Q: What does PBEsol ΔSCF on r2SCAN+rVV10 geometries give for a Cl atom (bonded to Hf of the surface) of reacted SiMe3Cl (split into C3H9Si (on O) and Cl (on Hf)) on bare amorphous HfO2 (coverage 0.84 per nm²) (remark: not checked against measurements; one small patch, and a learned potential made the glass; other products may be lower)?
A: The ΔBE(Cl 2p3/2) relative to gas-phase (CH3)3SiCl (Cl bonded to Si) is -1.70 eV.